Calculated properties

Within transition-state theory on rev-vdW-DF2//r²SCAN+rVV10, the etch step (*N)SiF3 + HCl(g) → *NH + SiClF3(g) (HCl breaking the last Si-N back bond; once the site has reacted with 2 HF) on β-Si3N4(0001) with 6.0 F and 6.0 NH per nm² (1.50 nm² cell) (remark: r2SCAN+rVV10 missed its lab check on barriers) is found to have a log10(r/s⁻¹) for barrier crossing per vacant site from the gas at 1 Torr and 25 °C of -14.9, a log10(r/s⁻¹) for barrier crossing per vacant site from the gas at 1 Torr and 250 °C of -7.6, a log10(r/s⁻¹) for barrier crossing per vacant site from the gas at 1 Torr and 600 °C of -3.6, a log10 of the rate constant in s⁻¹ for reaction from the adsorbed state at 25 °C of -9.9, a log10 of the rate constant in s⁻¹ for reaction from the adsorbed state at 250 °C of -1.0 and a log10 of the rate constant in s⁻¹ for reaction from the adsorbed state at 600 °C of 3.7. The reaction O-Cu(acac)* + H2 → O-CuH* + Hacac (co-reactant's ligand exchange; following O-H* + Cu(acac)2 → O-Cu(acac)* + Hacac; the grafted Cu is bonded to one O of the surface) on α-cristobalite SiO2(101) terminated by 4.9 non-geminal single silanol groups per nm² (1.63 nm² slab cell) was studied in transition-state theory on RPBE//r²SCAN+rVV10 (remark: r2SCAN+rVV10 missed its lab check on barriers), where its log10(rate/s⁻¹) per free site from the gas at 1 Torr, 100 °C equals -17.2, its log10(rate/s⁻¹) per free site from the gas at 1 Torr, 200 °C equals -12.9, its log10(rate/s⁻¹) per free site from the gas at 1 Torr, 300 °C equals -10.0 and its log10(rate/s⁻¹) per free site from the gas at 1 Torr, 400 °C equals -8.1. Within transition-state theory on r²SCAN+rVV10, the etch step (*Ge)GeH2F + HF(g) → *GeH + GeH2F2(g) (HF breaking the last Ge-Ge back bond) on (111) surface of germanium with every outermost atom terminated by a single hydrogen atom (periodic slab with a lateral area of 1.25 nm²) (remark: this method missed its lab check on barriers) is found to have a log10(r/s⁻¹) for barrier crossing per vacant site from the gas at 1 Torr and 25 °C of -17.9, a log10(r/s⁻¹) for barrier crossing per vacant site from the gas at 1 Torr and 250 °C of -9.1, a log10(r/s⁻¹) for barrier crossing per vacant site from the gas at 1 Torr and 600 °C of -4.3, a log10 of the rate constant in s⁻¹ for reaction from the adsorbed state at 25 °C of -15.1, a log10 of the rate constant in s⁻¹ for reaction from the adsorbed state at 250 °C of -3.5 and a log10 of the rate constant in s⁻¹ for reaction from the adsorbed state at 600 °C of 2.7. Within transition-state theory on rev-vdW-DF2//r²SCAN+rVV10, the etch step (*Si)2(*SiCl)Si• + PF5(g) → (*Si)2(*SiCl)SiF + PF4(g) (the dangling bond taking F from PF5) on Si(100)-(2×1), with one Cl on each dimer atom (1.18 nm² cell) (remark: r2SCAN+rVV10 missed its lab check on barriers; semilocal DFT tends to lower or remove radicals' barriers) is found to have a log10(r/s⁻¹) for barrier crossing per vacant site from the gas at 1 Torr and 25 °C of -4.4, a log10(r/s⁻¹) for barrier crossing per vacant site from the gas at 1 Torr and 250 °C of -1.2, a log10(r/s⁻¹) for barrier crossing per vacant site from the gas at 1 Torr and 600 °C of 0.7, a log10 of the rate constant in s⁻¹ for reaction from the adsorbed state at 25 °C of 3.3 and a log10 of the rate constant in s⁻¹ for reaction from the adsorbed state at 250 °C of 7.5.